{"compound": "Hg4MgSe5", "space_group": "I-4m2", "method": "PBEsol", "formation enthalpy [eV/atom]": -0.40}